Simulation summary

formula  space group  system  method  remark  result
gaseous HfF(NH3)  -  name: amminefluorohafnium  ωB97M-V//ωB97X-D3(BJ)  spin-contaminated  Hf 5d character of the orbital vacated on vertical ionization 85 %; Hf 6s character of the orbital vacated on vertical ionization 7 %; fraction of the vertically ionized orbital outside the occupied free-atom shells 8 %; hole-orbital RMS radius (vertical ionisation) 1.5 Å
Al-substituted polar orthorhombic HfO2 with Al on 6.25% of cation sites and 1.56% of the O sites vacant to compensate it  -  stress-free, one quasi-random Hf30Al2O63 cell, single domain, axis 1 the long one and 3 along the polarization as counted from fluorite  LDA  not checked against measurements  elastic constant C44 75 GPa; elastic constant C55 72 GPa; elastic constant C66 113 GPa
LiAl  Fd-3m, cubic  aluminum-on-lithium antisite  r2SCAN  -  relaxation volume in a 108-site supercell 4.2 Å3; Bader charge of the Al antisite atom -0.29 e
third transition state in the aqueous cleavage of the B-N bond of B(OH)2-NHBH2 (a cluster model of boron nitride) by HF2⁻  -  3 further explicit waters, etchant at 1 mol/L, associative path; at this point: B-N breaks  ωB97M-V/SMD//B3LYP-D4  -  bond order (Wiberg) of the B–N linkage to the departing fragment 0.36; partial charge on the central B from IAO population analysis 0.96 e; IAO partial charge of the leaving nitrogen atom -0.78 e
P21/c monoclinic phase of ZrO2 with Sc dopants at 12.5% of cation sites and charge-neutralizing O vacancies at 3.12% of sites  -  stress-free, one quasi-random Zr28Sc4O62 cell  r²SCAN+rVV10  not checked against measurements  pseudocubic short-axis length 5.152 Å; intermediate edge length of the pseudocubic cell 5.196 Å; pseudocubic long-axis length 5.301 Å
low-density amorphous InGaZnO4 (5.53 g/cm³)  -  O atom (bonded to 2 In and 2 Ga; 2.75 Å from the defect) at an O vacancy holding one H (charge -1; as H on metal; the missing O was bonded to 1 In and 2 Ga; nearest metals Ga at 1.6 Å, In at 2.1 Å, Ga at 2.5 Å, Zn at 3.4 Å and In at 3.5 Å)  HSE06 on r²SCAN geometries  such values missed their lab check; a learned potential made the glass; metals trap two of the electrons, and in HSE06 such forms are almost never as stable as charge +1; includes a lasting rearrangement of the glass  ¹⁷O QCC (C_Q) 2.45 MHz
GaEt3 adsorbed on 4H-SiC(0001), with one OH on each top Si atom  -  coverage 1.02 per nm², intact  RPBE-D3//r²SCAN+rVV10  not checked against measurements; an idealized termination  adsorption energy E_ads (negative = exothermic) -0.69 eV
cyclo-CH2CH2CH2CH2CH2CH_ads at the Mo(111) surface  -  -  rev-vdW-DF2  -  net Bader charge of the adsorbate -0.52 e; change in work function due to adsorption of one adsorbate per 1.2 nm² -0.59 eV; ω_max of the adsorbate (harmonic) 2972 cm-1
α-quartz SiO2  P3221, trigonal  carbon on the silicon site paired with arsenic on the silicon site, charge 0, spin 1/2, about C1 symmetry, nucleus: Si with 4 O at 1.61 to 1.62 Å, 3.18 Å from the atom with the most spin  DD-PBE0 on HSE06 geometries  this charge is never the stable one  spin-up minus spin-down electron count in the atom's Voronoi cell 0.005 electrons
PH3/fluorinated α-Al2O3(0001) (15.3 bridging F nm⁻²)  -  coverage 0.73 per nm², intact  RPA+rSE@PBEsol//r²SCAN+rVV10  not checked against measurements  adsorption energy E_ads (negative = exothermic) -0.13 eV
gaseous tris(dimethylamido)aluminium dimer ([Al(NMe2)3]2)  -  C atom (bonded to 3 H and N; C-N 1.44 Å; one of 8 alike), isolated molecule  r²SCAN on r²SCAN+rVV10 geometries  -  ground-state Bader charge of C 0.42 e; atoms-in-molecules (AIM) charge on C with the core vacancy present and its charge counted -0.74 e; spread of the C 1s initial-state shifts across like atoms (highest minus lowest) 0.29 eV
Ga-Zn-O in the amorphous phase (Ga:Zn at. ratio 5:1)  -  Zn atom (bonded to 5 O; 3.85 Å from the defect) at an O vacancy (charge +2; the missing O was bonded to 3 Ga; nearest metals Ga at 2.3 Å, Ga at 2.3 Å, Ga at 2.6 Å, Ga at 2.8 Å and Ga at 3.5 Å)  HSE06 on r²SCAN geometries  such values missed their lab check; a learned potential made the glass  C_Q(⁶⁷Zn) -14.9 MHz
dissociation step *CCHCHCHC → *CHCHC + *CHC on the (10-11) facet of Ru  -  -  rev-vdW-DF2  not checked against measurements  reaction energy E_rxn, non-interacting separate adsorbates 0.07 eV
inward diffusion of N at the Al-terminated Al3Ta(110) surface  -  1.4 N atoms/nm², from its most stable site up to 2.15 Å deep to that 2.15 to 4.3 Å deep  BEEF-vdW + harmonic transition-state theory on rescaled rev-vdW-DF2 geometries and vibrations  not checked against measurements  log₁₀(k/s⁻¹) at 200 °C 0.2; log₁₀(k/s⁻¹) at 300 °C 2.4; log₁₀(k/s⁻¹) at 400 °C 3.9
amorphous mixed oxide of indium, gallium and zinc in the atomic proportions 5:1:6  -  Zn atom (bonded to 5 O; to 4 O without the defect; 2.38 Å from the defect) at interstitial H (charge -1; as a hydroxyl; nearest metals In at 2.2 Å, Zn at 2.4 Å, Zn at 2.5 Å, In at 2.5 Å and In at 2.9 Å)  HSE06 on r²SCAN geometries  such values missed their lab check; a learned potential made the glass; metals trap two of the electrons, and in HSE06 such forms are almost never as stable as charge +1; includes a lasting rearrangement of the glass  C_Q(⁶⁷Zn) 15.6 MHz
YNiGa  Pnma  r2SCAN structure, axes b < a < c  r²SCAN + SOC  -  mean Fermi velocity v_F 3.92 ×10⁵ m/s
monoclinic HfO2  P21/c  Te on O's site, on the O site with 4 Hf neighbours at a mean 2.20 Å, net spin 0 μB at charge +4 and 1 μB at charge +3  HISS  it has rearranged away from the named sites; one charge is never the lowest (negative U); an unsure charge correction; this method missed its lab check  (4+/3+) CTL above the VBM 3.52 eV; (4+/3+) CTL below the CBM 3.06 eV
anatase TiO2 with 1 Ti replaced by Be plus 1 Be interstitial per 16 f.u.  -  lowest arrangement found, stress-free, space group P1, the ideal anatase cell's axes a ≤ b  LDA  not checked against measurements; includes local shifts around the defects  mean Ti polar displacement ⟨u_a⟩ 0.043 Å; average b-axis polar displacement of titanium atoms 0.004 Å; average polar displacement of Ti along c 0.021 Å
gas-phase ion-pair formation e⁻ + SiMe2Br2 → SiMeBr2⁺ + CH3⁻ + e⁻  -  -  PBE0-D3(BJ)//ωB97X-D3(BJ)  not checked against measurements  thermochemical threshold E_th(0 K) 11.02 eV
Al3Hf  I4/mmm, tetragonal  hafnium-on-aluminum-site plus aluminum monovacancy pair, D022 structure  r²SCAN + transition-state theory with r²SCAN vibrations  this method missed its lab check on diffusion in compounds; its lowest form is Hf vacancy plus 2 × Hf on Al's site  log10 of the defect diffusion coefficient along the c axis in cm²/s at 300 °C -19.9
Ga-substituted polar orthorhombic Hf0.5Zr0.5O2 with Ga on 12.5% of cation sites and 3.12% of the O sites vacant to compensate it  -  (001) film at 0% biaxial strain, one quasi-random Hf14Zr14Ga4O62 cell, single domain, axis 1 the long one and 3 along the polarization as counted from fluorite  PBEsol  not checked against measurements  elastic constant C11 307 GPa; elastic constant C22 350 GPa; elastic constant C33 356 GPa; elastic constant C23 123 GPa; elastic constant C13 97 GPa; elastic constant C12 122 GPa
CH3CH(CH3)NC(CH3)N adsorbed on Al/Ni-terminated NiAl(110)  -  -  r²SCAN+rVV10//rev-vdW-DF2  the same calculation in rev-vdW-DF2 missed its lab check  E_f [CH4(g)/NH3(g)/H2(g) reference] 4.00 eV
EtSH adsorbed on hydroxylated bixbyite In2O3(111), with 3.4 bridging OH per nm²  -  coverage 0.56 per nm², reacted: split into C2H5S (on In) and H (on O), 1 S-H bond opened  RPBE-D3//r²SCAN+rVV10  not checked against measurements; other products may be lower  energy of reactive adsorption from the gas phase, negative for exothermic adsorption -1.09 eV
gaseous W(tBu)F5  -  name: (tert-butyl)pentafluorotungsten  ωB97M-V without VV10//ωB97X-D3(BJ)  not checked against measurements  static electronic polarizability (α_xx + α_yy + α_zz)/3 14.6 Å3
the Σ27 (552)[1-10] symmetric tilt grain boundary in bcc Ta  -  -  r2SCAN  not checked against measurements; may depend on the cell's size  work of separation (W_sep) 4.34 J/m2
Σ13 (510)[001] symmetric tilt grain boundary in C11b MoSi2  -  -  r2SCAN  not checked against measurements  work of separation (W_sep) 3.92 J/m2
diamond cubic Si  Fd-3m, cubic  ruthenium substitutional, in its lowest form at each charge  HSE06  -  principal value of the isotropic elastic dipole tensor, P, for q = 0 (positive = expansive) -1.8 eV
first transition state in the aqueous cleavage of the Si-H bond of Si(SiH3)(CH3)(OH)-H (a cluster model of silicon with carbon) by water  -  3 further explicit waters, in pure water, associative path; at this point: Si-O forms and H transfer  B3LYP-D4/C-PCM  -  Si–H(leaving group) distance 1.559 Å; imag. freq. (abs. value) 544 cm-1; bond-forming Si–O distance 1.785 Å; ∠(incoming group···central atom–leaving group) 85 deg
amorphous In-Ga-Zn oxide (In:Ga:Zn = 1:3:6)  -  O atom (neighbours Ga at 1.79 Å (which has 3 O), Zn at 1.91 Å (4 O), Zn at 1.94 Å (4 O); 3.23 Å from the defect) at an O vacancy (charge +1; the missing O was bonded to 1 Ga and 2 Zn; nearest metals Ga at 1.6 Å, Zn at 1.7 Å, Zn at 2.6 Å, Ga at 3.0 Å and Zn at 3.7 Å)  r2SCAN  not checked against measurements; a learned potential made the glass; this form is never the stable one in HSE06  A_iso(¹⁷O) -20.2 MHz; principal ¹⁷O hyperfine coupling constant of smallest magnitude -6.3 MHz; ¹⁷O hyperfine coupling A_yy (intermediate-magnitude principal value) -7.0 MHz; ¹⁷O hyperfine tensor eigenvalue of greatest magnitude -47.2 MHz
electron-attachment-induced fragmentation of vapor-phase RuO3F2 into RuO3F⁻ and neutral F  -  -  B2GP-PLYP-D3(BJ)//ωB97X-D3(BJ)  not checked against measurements  thermochemical threshold E_th(0 K) -2.44 eV
aqueous [Co(C4H4O4)(H2O)5]  -  octahedral, quartet, ligand bound by 1 carboxyl O; ligand, in any protonation state: succinate  B3LYP-D4/C-PCM with no outer waters  -  O–H distance for the bond involving the most positive hydrogen atom 0.971 Å; zero-point energy correction 540.9 kJ mol⁻¹; coordination number of cobalt 6
diamond-cubic Ge  Fd-3m  B on Ge's site next to a vacancy of Ge, at the measured lattice, charge 0, spin 1/2, about Cs symmetry, nucleus: Ge with 4 Ge at 2.45 to 2.46 Å, 4.09 Å from the atom with the most spin  HSE06  sensitive to the k-mesh  spin-up minus spin-down electron count in the atom's Voronoi cell 0.036 electrons; site-projected net spin of s character (PAW sphere) 0.004 electrons; PAW-sphere p spin population of the atom 0.018 electrons; integrated d spin density inside the atomic PAW sphere 0.001 electrons